Computed values

crystal & space group & system & experiment & theory & remark & surface energy γ [J m⁻²] \\
\hline
KAgF$_{3}$ (potassium trifluoroargentate(II)) & Pnma, orthorhombic & (100) surface plane, 9.2 Å film & - & PET-MAD-S 1.6 (machine-learned potential) & - & 0.31 \\
Al$_{3}$Zr$_{2}$(110) surface & P4/m, tetragonal & 18.7 Å film & - & r2SCAN+D3(BJ) & doubtful: it includes the strain energy of another functional's geometry & 2.48 \\
RhTa$_{5}$(010) surface & Cmmm, orthorhombic & 6.8 Å film & - & r2SCAN & - & 3.00 \\
Sn$_{4}$ZnRh$_{2}$(10-11) surface & R-3m, rhombohedral & 11.1 Å film & - & HSE06 & doubtful: it includes the strain energy of another functional's geometry & 0.88 \\
AlPd$_{2}$LaMg(100) surface & P4/nmm, tetragonal & 8.5 Å film & - & HISS & doubtful: it includes the strain energy of another functional's geometry & 1.06 \\
Rh$_{8}$V(110) surface & I4/mmm, tetragonal & 11.3 Å film & - & r2SCAN & - & 2.48 \\
aragonite calcium carbonate(001) surface & - & 11.9 Å film & CaCO3 (R-3c): surface energy = 0.23 J/m² (experimental) & HSE06 & - & 0.62 \\
RuSb & Pnma & (010) surface, 5.7 Å film & - & r2SCAN & - & 1.65 \\
Y5AuTe4 & I4/m & (001) surface, 9.1 Å film & - & rMS-RPBEl & doubtful: it includes the strain energy of another functional's geometry & 0.46 \\
GaVO$_{3}$(010) surface & Cmcm, orthorhombic & 18.1 Å film & - & optB88-vdW & not the ground state; doubtful: it includes the strain energy of another functional's geometry & 1.22 \\
La$_{3}$GeN(100) surface & P4/mbm, tetragonal & 3.5 Å film & - & r2SCAN & - & 0.88 \\
AgAuCaSr(110) surface & F-43m, cubic & 5.2 Å film & - & MACE-MPA-0 (machine-learned potential) & - & 0.39 \\
AlNiZr(10-10) surface & P-62m, hexagonal & 17.8 Å film & - & PBEsol & - & 2.32 \\
PtTa(110) surface & P4/mmm, tetragonal & 17.8 Å film & - & LDA & doubtful: it includes the strain energy of another functional's geometry & 3.25 \\
ordered Ga$_{0.4}$Al$_{0.6}$P$_{0.8}$As$_{0.2}$(010) surface & Imm2, orthorhombic & 5.8 Å film & - & r2SCAN & - & 1.01 \\
BaO & P63/mmc & (10-10) surface, 7.8 Å film & - & rigid-ion Morse (force field) & - & 0.46 \\